Computed values

Calculations on Ge on Zr's site next to Ge on Zr's site in monoclinic ZrO2 (space group P21/c) (charge +1, spin 1/2, about Ci symmetry, nucleus: Zr with 7 O at 2.04 to 2.29 Å, 4.81 Å from the atom with the most spin, mean of 2 alike) with PBEsol on HSE06 geometries (remark: the isotropic part lacks core polarization) yield an axial hyperfine parameter b of ⁹¹Zr (defined by A∥ = a + 2b) of -0.04 MHz.